Calculated properties

| compound | space group | functional | density [g/cm³] | cohesive energy [eV/atom] |
|---|---|---|---|---|
| Ca2H2O | #164 | r2SCAN+rVV10 | 2.52 | 4.06 |